Computed values

1. Ti3VS6Se2 (P3m1): rVV10 density ρ 3.769 g cm⁻³, nearest-neighbor distance averaged over all atoms 2.465 Å, lattice parameter a 3.376 Å, unit-cell edge length c 24.33 Å, mean Ti-site bond distance (CN = 6) 2.481 Å
2. Al₅Cu₂ (R3̄m, No. 166), -1.6% biaxial strain in the (0001) plane: DFT (r2SCAN) perpendicular strain ε⊥ along the (0001) normal 0.935 %
3. TiNb2TaC4 (P2/m), +3.6% shear strain between [100] and [010]: DFT (PBEsol) electronic density of states near the Fermi level (within about 0.2 eV) 0.337 states/eV per atom, energy relative to the unstrained structure 9.386 meV per atom, shear stress 7.890 GPa
4. SiO2 (P6222), -1.2% uniaxial strain along [0001]: hybrid DFT (HSE06) lattice parameter a 5.088 Å, unit-cell edge length c 5.476 Å, density ρ 2.438 g cm⁻³, nearest-neighbor distance averaged over all atoms 1.607 Å, shortest Si–neighbor distance in the first coordination shell 1.607 Å, maximum first-shell bond length around silicon 1.607 Å [experimental value: unstrained SiO2 (β-quartz, P6222): a = 5.01, c = 5.47 Å (high-temperature phase), density = 2.53 g/cm³]
5. C14H12O8S4 (P-1), +1% uniaxial strain along [001]: TASK calculated min. direct gap 1.082 eV
6. F₃In₂P₃Sc₂ (C2, No. 5), +1.5% uniaxial strain along [010]: DFT (PBEsol) volume per atom 20.0 A^3/atom
7. InLaMgSe₂Te (Pm, No. 6): DFT (PBEsol) hole effective mass mh* harmonically averaged over directions 0.649 mₑ
8. GeK₂MgS₄ (I4̄2m, No. 121): B1WC calculated min. direct gap 4.144 eV
9. Br₆I₃LiRb₂ (C2/m, No. 12): DFT (PBEsol) volume per atom 37.8 A^3/atom
10. CdGeI₄ (C2/m, No. 12), at 2 GPa: r²SCAN+rVV10 maximum first-shell bond length around iodine 2.977 Å, volume change -8.024 %
11. Cl₆MgSn₂ (C2/m, No. 12): G0W0+BSE Eb (lowest direct exciton) 0.637 eV, lowest optically allowed excitonic transition energy 4.366 eV, refractive index at 589 nm including excitonic effects 2.159
12. SnGe4S2Te3 (Cm): hybrid DFT (HSE06) (remark: doubtful: it includes the strain energy of another functional's geometry) formation energy -0.09 eV per atom
13. S₅Se₂TeZn₈ (P3m1, No. 156), -1.5% biaxial strain in the (0001) plane: DFT (r2SCAN) perpendicular strain ε⊥ along the (0001) normal 0.900 %
14. Bi₂C₄Li₆O₁₆S (Fd3̄, No. 203): MACE-MPA-0 (machine-learned potential) (remark: without LO-TO splitting) highest phonon wavenumber at q = 0 (without LO–TO splitting) 1371 cm^-1
15. F₃K₃O₃Te (R3, No. 146), +3% biaxial strain in the (0001) plane, other dimensions held: hybrid DFT (HSE06) nearest-neighbor distance averaged over all atoms 2.173 Å, shortest F–neighbor distance in the first coordination shell 2.022 Å, maximum first-shell bond length around fluorine 2.022 Å
16. V6AlSn (R-3): PET-MAD-S 1.6 (machine-learned potential) volume per atom 14.4 A^3/atom
17. Cu₂Mo₅Ru (P6̄m2, No. 187): hybrid DFT (HSE06) electronic density of states near the Fermi level (within about 0.2 eV) 0.684 states/eV per atom
18. BaMg₃O₄ (Cmmm, No. 65): mBEEF electron band mass 0.33 mₑ
19. O₈SrTiV₂ (P3̄m1, No. 164), +3.6% biaxial strain in the (11-20) plane, other dimensions held: DFT (PBEsol) calculated min. direct gap 2.194 eV
20. AgCNO (Cm, No. 8): hybrid DFT (HSE06) electron band mass 0.93 mₑ
21. AlAuCu₂ (P4/mmm, No. 123): hybrid DFT (HSE06) (remark: doubtful: it includes the strain energy of another functional's geometry) formation energy -0.20 eV per atom
22. GaIn₃Se₂Te₂ (R3m, No. 160), +1.2% biaxial strain in the (0001) plane: rev-vdW-DF2 energy relative to the unstrained structure 1.758 meV per atom, mean in-plane stress σ∥ (positive = tensile) 0.756 GPa
23. AuMgZr (P4/nmm, No. 129): DFT (PBEsol) (remark: without LO-TO splitting) highest phonon wavenumber at q = 0 (without LO–TO splitting) 260 cm^-1
24. Cs₂IrNaO₆ (Fm3̄m, No. 225): MACE-MPA-0 (machine-learned potential) K0 43 GPa